{"formula": "gaseous Sn(O)Me", "case": "name: methyloxotin", "xc": "binary-encounter-Bethe (BEB) theory on G0W0 levels//ωB97X-D3(BJ)", "remark": "not checked against measurements", "electron-impact ionization rate coefficient (Maxwellian electrons, kT = 2 eV) [m³/s]": 3.7e-16, "electron-impact ionization rate coefficient (Maxwellian electrons, kT = 3 eV) [m³/s]": 2.6e-15, "electron-impact ionization rate coefficient (Maxwellian electrons, kT = 5 eV) [m³/s]": 1.5e-14, "electron-impact ionization rate coefficient (Maxwellian electrons, kT = 10 eV) [m³/s]": 7.1e-14}
{"formula": "gaseous CoCp(C2H4)", "case": "name: (cyclopentadienyl)(ethylene)cobalt", "xc": "binary-encounter-Bethe (BEB) theory on G0W0 levels//ωB97X-D3(BJ)", "remark": "not checked against measurements", "electron-impact ionization rate coefficient (Maxwellian electrons, kT = 2 eV) [m³/s]": 1e-15, "electron-impact ionization rate coefficient (Maxwellian electrons, kT = 3 eV) [m³/s]": 6.2e-15, "electron-impact ionization rate coefficient (Maxwellian electrons, kT = 5 eV) [m³/s]": 3.3e-14, "electron-impact ionization rate coefficient (Maxwellian electrons, kT = 10 eV) [m³/s]": 1.6e-13}
{"formula": "gaseous VF3", "case": "name: vanadium trifluoride", "xc": "binary-encounter-Bethe (BEB) theory on G0W0 levels//ωB97X-D3(BJ)", "remark": "not checked against measurements", "electron-impact ionization rate coefficient (Maxwellian electrons, kT = 2 eV) [m³/s]": 4.2e-17, "electron-impact ionization rate coefficient (Maxwellian electrons, kT = 3 eV) [m³/s]": 5e-16, "electron-impact ionization rate coefficient (Maxwellian electrons, kT = 5 eV) [m³/s]": 4.6e-15, "electron-impact ionization rate coefficient (Maxwellian electrons, kT = 10 eV) [m³/s]": 3.2e-14}
{"formula": "gaseous C2H3F", "case": "name: fluoroethylene", "xc": "binary-encounter-Bethe (BEB) theory on G0W0 levels//ωB97X-D3(BJ)", "remark": "not checked against measurements", "electron-impact ionization rate coefficient (Maxwellian electrons, kT = 2 eV) [m³/s]": 8.1e-17, "electron-impact ionization rate coefficient (Maxwellian electrons, kT = 3 eV) [m³/s]": 7.4e-16, "electron-impact ionization rate coefficient (Maxwellian electrons, kT = 5 eV) [m³/s]": 5.5e-15, "electron-impact ionization rate coefficient (Maxwellian electrons, kT = 10 eV) [m³/s]": 3.3e-14}
{"formula": "gaseous Pd(hfac)", "case": "name: (hexafluoroacetylacetonato)palladium", "xc": "binary-encounter-Bethe (BEB) theory on G0W0 levels//ωB97X-D3(BJ)", "remark": "not checked against measurements", "electron-impact ionization rate coefficient (Maxwellian electrons, kT = 2 eV) [m³/s]": 4e-16, "electron-impact ionization rate coefficient (Maxwellian electrons, kT = 3 eV) [m³/s]": 3.3e-15, "electron-impact ionization rate coefficient (Maxwellian electrons, kT = 5 eV) [m³/s]": 2.3e-14, "electron-impact ionization rate coefficient (Maxwellian electrons, kT = 10 eV) [m³/s]": 1.3e-13}
{"formula": "gaseous W(CO)(N2)", "case": "name: carbonyl(dinitrogen)tungsten", "xc": "binary-encounter-Bethe (BEB) theory on G0W0 levels//ωB97X-D3(BJ)", "remark": "not checked against measurements; a ground state's spin is unsure", "electron-impact ionization rate coefficient (Maxwellian electrons, kT = 2 eV) [m³/s]": 1.9e-15, "electron-impact ionization rate coefficient (Maxwellian electrons, kT = 3 eV) [m³/s]": 8.7e-15, "electron-impact ionization rate coefficient (Maxwellian electrons, kT = 5 eV) [m³/s]": 3.5e-14, "electron-impact ionization rate coefficient (Maxwellian electrons, kT = 10 eV) [m³/s]": 1.3e-13}
{"formula": "gaseous Te(SH)", "case": "name: (sulfanyl)tellurium", "xc": "binary-encounter-Bethe (BEB) theory on G0W0 levels//ωB97X-D3(BJ)", "remark": "not checked against measurements", "electron-impact ionization rate coefficient (Maxwellian electrons, kT = 2 eV) [m³/s]": 8e-16, "electron-impact ionization rate coefficient (Maxwellian electrons, kT = 3 eV) [m³/s]": 4.9e-15, "electron-impact ionization rate coefficient (Maxwellian electrons, kT = 5 eV) [m³/s]": 2.4e-14, "electron-impact ionization rate coefficient (Maxwellian electrons, kT = 10 eV) [m³/s]": 9.6e-14}
{"formula": "gaseous NbF2Cl", "case": "name: chlorodifluoroniobium", "xc": "binary-encounter-Bethe (BEB) theory on G0W0 levels//ωB97X-D3(BJ)", "remark": "not checked against measurements", "electron-impact ionization rate coefficient (Maxwellian electrons, kT = 2 eV) [m³/s]": 3e-16, "electron-impact ionization rate coefficient (Maxwellian electrons, kT = 3 eV) [m³/s]": 2.2e-15, "electron-impact ionization rate coefficient (Maxwellian electrons, kT = 5 eV) [m³/s]": 1.4e-14, "electron-impact ionization rate coefficient (Maxwellian electrons, kT = 10 eV) [m³/s]": 7e-14}
{"formula": "gaseous RuH2", "case": "name: ruthenium dihydride", "xc": "binary-encounter-Bethe (BEB) theory on Hartree-Fock orbitals with an ωB97M-V threshold", "remark": "not checked against measurements", "electron-impact ionization rate coefficient (Maxwellian electrons, kT = 2 eV) [m³/s]": 4.9e-16, "electron-impact ionization rate coefficient (Maxwellian electrons, kT = 3 eV) [m³/s]": 3.1e-15, "electron-impact ionization rate coefficient (Maxwellian electrons, kT = 5 eV) [m³/s]": 1.6e-14}
{"formula": "gaseous RuF2(OH)", "case": "name: difluoro(hydroxo)ruthenium", "xc": "binary-encounter-Bethe (BEB) theory on Hartree-Fock orbitals with an ωB97M-V threshold", "remark": "not checked against measurements", "electron-impact ionization rate coefficient (Maxwellian electrons, kT = 2 eV) [m³/s]": 4.9e-17, "electron-impact ionization rate coefficient (Maxwellian electrons, kT = 3 eV) [m³/s]": 5.7e-16, "electron-impact ionization rate coefficient (Maxwellian electrons, kT = 5 eV) [m³/s]": 5.2e-15}
{"formula": "gaseous Bi(OtBu)", "case": "name: (tert-butoxo)bismuth", "xc": "binary-encounter-Bethe (BEB) theory on G0W0 levels//ωB97X-D3(BJ)", "remark": "not checked against measurements", "electron-impact ionization rate coefficient (Maxwellian electrons, kT = 2 eV) [m³/s]": 1e-15, "electron-impact ionization rate coefficient (Maxwellian electrons, kT = 3 eV) [m³/s]": 6.1e-15, "electron-impact ionization rate coefficient (Maxwellian electrons, kT = 5 eV) [m³/s]": 3.2e-14, "electron-impact ionization rate coefficient (Maxwellian electrons, kT = 10 eV) [m³/s]": 1.4e-13}
{"formula": "gaseous SnH3(OMe)", "case": "name: trihydrido(methoxo)tin", "xc": "binary-encounter-Bethe (BEB) theory on G0W0 levels//ωB97X-D3(BJ)", "remark": "not checked against measurements", "electron-impact ionization rate coefficient (Maxwellian electrons, kT = 2 eV) [m³/s]": 2.1e-16, "electron-impact ionization rate coefficient (Maxwellian electrons, kT = 3 eV) [m³/s]": 1.9e-15, "electron-impact ionization rate coefficient (Maxwellian electrons, kT = 5 eV) [m³/s]": 1.3e-14, "electron-impact ionization rate coefficient (Maxwellian electrons, kT = 10 eV) [m³/s]": 7.1e-14}